compound, system, method, remark, harmonic frequency of the defect's highest localized mode with the host clamped [cm-1], Bader charge on that O atom [e]
single water molecule incorporated molecularly or as two hydroxyl groups in melt-quenched amorphous InGaZnO₄ (3 K/ps), "charge 0, as a whole molecule, with O bonded to Zn at 2.08 Å", DFT (r2SCAN), a learned potential made the glass, 3232, -1.28